WGeO4 in Pnna | TASK | computed E$_g$ (direct): 1.685 eV
Mg8SSe7 in P3m1, -1.5% biaxial strain in the (0001) plane | revPBE0 | computed E$_g$ (direct): 4.526 eV